Task: estimate the hybrid DFT (HSE06) result for Y on Hf's site next to a vacancy of O in HfO2 [Pca21] (charge 0, spin 1/2, on the O site with 3 Hf at a mean 2.10 Å, about C1 symmetry, nucleus: Y with 7 O at 2.21 to 3.01 Å, part of the defect, 3.79 Å from the atom with the most spin) (remark: hardly checked against measurements for such a metal; the electron may be partly the host's own; the isotropic part lacks core polarization).
Answer: isotropic HFCC of ⁸⁹Y -75.0 MHz and anisotropic ⁸⁹Y hyperfine parameter b (A∥ = a + 2b) -6.38 MHz

Task: estimate the DD-PBE0 on HSE06 geometries result for a zinc-on-yttrium substitution in cubic Y2O3 [#206] (charge -2, spin 1/2, on the Y site with 6 O at a mean 2.28 Å, about C1 symmetry, nucleus: Y with 6 O at 2.25 to 2.36 Å, 3.15 Å from the atom with the most spin) (remark: this charge is never the stable one; the isotropic part lacks core polarization).
Answer: isotropic HFCC of ⁸⁹Y -18.5 MHz and anisotropic ⁸⁹Y hyperfine parameter b (A∥ = a + 2b) -2.34 MHz